First-principles data

tetragonal RbCO (#139) / r²SCAN, of the electrons alone, at long wavelengths / linear birefringence: 0.202 / real part of the refractive index: 1.635
perovskite VYO₃ (#62) / HSE06, on the structure from r²SCAN+U, of the electrons alone, at long wavelengths / linear birefringence: 0.042
rhombohedral BaSb₂B₂O₇ (#155) / r²SCAN, of the electrons alone, at long wavelengths / linear birefringence: 0.259 / real part of the refractive index: 1.989
orthorhombic ZnErCsTe₃ (#63) / HSEsol, of the electrons alone, at long wavelengths / linear birefringence: 0.394 / real part of the refractive index: 2.443
monoclinic RuZnLaSrO₆ (#7) / HSE06, on the structure from r²SCAN, of the electrons alone, at long wavelengths / linear birefringence: 0.024 / real part of the refractive index: 2.305
orthorhombic MoMnTeO₆ (#18) / HSE06, on the structure from r²SCAN+U+rVV10, of the electrons alone, at long wavelengths / linear birefringence: 0.235 / real part of the refractive index: 2.081
orthorhombic Al₂Ba₃P₄ (#62) / HSEsol, of the electrons alone, at long wavelengths / linear birefringence: 0.087 / real part of the refractive index: 2.781
scheelite-type barium molybdate / r²SCANh, of the electrons alone, at long wavelengths / linear birefringence: 0.006 / real part of the refractive index: 1.807